First-principles data

Ru (P63/mmc), interstitial S, most stable site, S next to 6 Ru, S taken from S2 gas by RPBE on rescaled r2SCAN geometries (remark: not checked against measurements; the small cell strains the interstitial, raising its energy) → E_sol (no ZPE) 3.37 eV, solution energy including r2SCAN zero-point energy 3.43 eV
reaction AlCpI2* → AlI2* + (Cp)* on Al-terminated NiAl(100) by harmonic transition-state theory on r2SCAN+rVV10//rev-vdW-DF2 (remark: the same calculation in rev-vdW-DF2 missed its lab check on barriers; an adsorbate has partly split) → log10 of the reverse rate constant in s⁻¹ at 300 °C, per site at unit coverages 6.7
short-circuited Mo(110)/Pca2_1-Hf0.5Zr0.5O2(001)/Mo(110) heterostructure, 8 cation planes thick, ordered alloy, bcc Mo strained to fit the film, abrupt single-domain model, polarization counted from cubic fluorite, with V in place of all the outermost cations and 1/2 O added for each outermost cation at its top interface, polarized toward the top interface by PBEsol on r2SCAN+rVV10 geometries (remark: not checked against measurements; sensitive to spin) → electric field in the film perpendicular to the interfaces (positive in the polarisation direction) 3.3 MV/cm
β-Si3N4(0001) with 6.0 NH2 and 6.0 NH per nm², reaction N-H* + SiHMe3 → N-SiMe3* + H2 (first ligand exchange), 1.50 nm² cell by transition-state theory on r2SCAN+rVV10 (remark: this method missed its lab check on barriers) → log_10 k(300 °C) for barrier crossing by the adsorbed reactant (k in s⁻¹) -3.3, log_10 k(400 °C) for barrier crossing by the adsorbed reactant (k in s⁻¹) -1.1
α-cristobalite SiO2(101) with 4.9 single silanols per nm², loss peak (mostly the O-H stretch of weakly hydrogen-bonded OH bonded to Si) in the infrared difference spectrum (after less before, reacting groups only, field normal to the surface, 20 cm-1 line width) of the step O-MoCl4* + H2S → O-MoCl3(SH)* + HCl (earlier: MoCl5 binds at O-H and loses Cl as HCl), 1.6 nm² cell by r2SCAN+rVV10 (remark: such values missed their lab check in r2SCAN+rVV10; the product may have lower forms) → harmonic frequency 3699 cm⁻¹
Mg_4 on clean ZrN(100), lowest-energy geometry found, no chemical reaction with the support by RPBE (remark: the same calculation in r2SCAN+rVV10 missed its lab check) → per-atom dissociation energy of the supported cluster into isolated adatoms 0.42 eV, energy to remove one atom from the cluster as an isolated adatom 0.81 eV, energy per atom relative to the bulk metal 0.31 eV, mean adsorption energy per atom relative to free atoms (positive = exothermic) 1.02 eV, fragmentation energy into adsorbed clusters of 2 and 2 atoms 0.84 eV
monoclinic HfO2 (P21/c), N on O's site next to a vacancy of O, on the O site with 4 Hf neighbours at a mean 2.20 Å and the O site with 4 Hf neighbours at a mean 2.20 Å, net spin 1 μB at charge 0 and 0 μB at charge -1, in a metastable form at charge 0 by HISS (remark: such values missed their lab check) → emission FWHM at 0 K for electron capture in charge state 0 0.49 eV
gaseous WH4Cl by ωB97M-V//ωB97X-D3(BJ) → ground-state spin multiplicity 2